First-principles data

* trigonal LiPu₂Br₆ [P-31m, no. 162]: r2SCAN+rVV10 calculated band-gap energy (incl. SOC) 0.00 eV
* Pd4SnSi [Pnma]: DFT-r2SCAN calculated band-gap energy (incl. SOC) 0.00 eV
* orthorhombic AgGe₂TeSe₂ [Cmc2₁, no. 36]: DFT-HSE06 calculated band-gap energy (incl. SOC) 0.00 eV
* tetragonal Sc₂IrCu [P4/mmm, no. 123]: DFT-r2SCAN calculated band-gap energy (incl. SOC) 0.00 eV
* tetragonal LaPtP [I4₁md, no. 109]: DFT-r2SCAN calculated band-gap energy (incl. SOC) 0.00 eV
* MnTi4Te8 [R-3m]: r2SCAN+rVV10 calculated band-gap energy (incl. SOC) 0.00 eV
* Sr3Al2HfO9 [P-3m1]: DFT-r2SCAN calculated band-gap energy (incl. SOC) 0.00 eV
* cubic ScMgNiIr [F-43m, no. 216]: DFT-r2SCAN calculated band-gap energy (incl. SOC) 0.00 eV